First-principles data

amorphous Si85Al15 oxide
functional: r²SCAN+rVV10
remark: a learned potential made the glass
dens.: 2.341 g/cm^3
tensile modulus: 73.5 GPa
⟨CN_cation⟩: 4.02
average bond length: 1.636 Å
energy of formation ΔE_f: -2.98 eV/atom

amorphous In64Ge18Sn18 oxide
functional: r²SCAN+rVV10
remark: a learned potential made the glass
dens.: 6.468 g/cm^3
tensile modulus: 114 GPa
⟨CN_cation⟩: 5.55
average bond length: 2.086 Å
energy of formation ΔE_f: -1.79 eV/atom

amorphous As25In14Sb10Se51
functional: r²SCAN+rVV10
remark: a learned potential made the glass
dens.: 5.069 g/cm^3
tensile modulus: 22.7 GPa
average coordination number: 3.00
average bond length: 2.604 Å
energy of formation ΔE_f: -0.230 eV/atom

melt-quenched amorphous As39Sb6Se55
functional: a learned potential
dens.: 4.391 g/cm^3
atom density: 33.07 atoms/nm³
average coordination number: 2.469

melt-quenched amorphous Si0.89La0.11O0.514N0.954
functional: r²SCAN+rVV10
remark: a learned potential made the glass
dens.: 3.322 g/cm^3
tensile modulus: 159 GPa
⟨CN_cation⟩: 4.28
average bond length: 1.863 Å
energy of formation ΔE_f: -1.75 eV/atom

a-Co75Sc5B20
functional: DFT-r2SCAN
remark: a learned potential made the glass
dens.: 7.872 g/cm^3
average coordination number: 12.1
average bond length: 2.434 Å
energy of formation ΔE_f: -0.0150 eV/atom

melt-quenched amorphous (La2O3)0.72(Y2O3)0.28
functional: r²SCAN+rVV10
remark: a learned potential made the glass
dens.: 5.799 g/cm^3
tensile modulus: 75.0 GPa
⟨CN_cation⟩: 6.00
average bond length: 2.390 Å
energy of formation ΔE_f: -3.68 eV/atom

melt-quenched amorphous 52.8SnO2·22.8ZnO·20.7WO3·3.6Ga2O3
functional: r²SCAN+rVV10
remark: a learned potential made the glass
dens.: 6.393 g/cm^3
tensile modulus: 99.4 GPa
⟨CN_cation⟩: 5.34
average bond length: 1.999 Å
energy of formation ΔE_f: -1.86 eV/atom

melt-quenched amorphous Al0.54Hf0.46O1.237N0.329
functional: r²SCAN+rVV10
remark: a learned potential made the glass
dens.: 6.684 g/cm^3
tensile modulus: 162 GPa
⟨CN_cation⟩: 5.20
average bond length: 1.987 Å
energy of formation ΔE_f: -3.00 eV/atom

amorphous Zr53La26Ti12Si9 oxide
functional: r²SCAN+rVV10
remark: a learned potential made the glass
dens.: 5.323 g/cm^3
tensile modulus: 113 GPa
⟨CN_cation⟩: 6.43
average bond length: 2.203 Å
energy of formation ΔE_f: -3.61 eV/atom

amorphous Si70Sr15Ti15 oxide
functional: r²SCAN+rVV10
remark: a learned potential made the glass
dens.: 2.894 g/cm^3
tensile modulus: 75.7 GPa
⟨CN_cation⟩: 4.62
average bond length: 1.899 Å
energy of formation ΔE_f: -3.09 eV/atom

melt-quenched amorphous As40S60 (at.%)
functional: a learned potential
dens.: 2.964 g/cm^3
atom density: 36.27 atoms/nm³
average coordination number: 2.402

a-Co50Fe38B12
functional: DFT-r2SCAN
remark: a learned potential made the glass
dens.: 8.082 g/cm^3
average coordination number: 12.3
average bond length: 2.479 Å
energy of formation ΔE_f: 0.0370 eV/atom

amorphous Sb52Te33S15
functional: r²SCAN+rVV10
remark: a learned potential made the glass
dens.: 5.624 g/cm^3
tensile modulus: 23.8 GPa
average coordination number: 2.68
average bond length: 2.805 Å
energy of formation ΔE_f: -0.0158 eV/atom

melt-quenched amorphous In17Si29Se54
functional: r²SCAN+rVV10
remark: a learned potential made the glass
dens.: 4.128 g/cm^3
tensile modulus: 22.5 GPa
average coordination number: 2.74
average bond length: 2.447 Å
energy of formation ΔE_f: -0.366 eV/atom

melt-quenched amorphous Si0.57Ta0.43O1.839N0.251
functional: a learned potential
dens.: 4.429 g/cm^3
atom density: 65.02 atoms/nm³
⟨CN_cation⟩: 4.477